[revTPSS] tetragonal NbHfSn2O6 (No. 123): calculated energy band gap = 0.00 eV